First-principles data

Within r2SCAN+U, CaEu$_{2}$Cu$_{2}$O$_{6}$ in C2/c is found to have a magnetic moment of 1.27 μB/atom.
Within r2SCAN, MnAlSi in I4mm is found to have a formation energy of -0.29 eV/atom.
Within r2SCAN, Pb$_{2}$YSbO$_{6}$ in C2/m is found to have a nearest neighbours (Sb–O) of 1.98 Å, a nearest neighbours (Y–O) of 2.23 Å and a nearest neighbours (Pb–O) of 2.57 Å.
Within r2SCAN+rVV10, CsTcHBr$_{6}$ in P$\bar{1}$ is found to have a distance to the next valence band of its spin of 0.05 eV.